Computed values

compound  case  functional  remark  ⁷¹Ga QCC (C_Q) [MHz]
amorphous phase of InGaZnO$_{4}$ (270 K/ps quench)  Ga atom (bonded to 4 O; 3.42 Å from the defect) at interstitial H (charge +1; as a hydroxyl; nearest metals In at 2.5 Å, Zn at 2.5 Å, Zn at 2.7 Å, Zn at 2.7 Å and In at 2.7 Å)  HSE06 on r2SCAN geometries  such values missed their lab check; a learned potential made the glass  15.9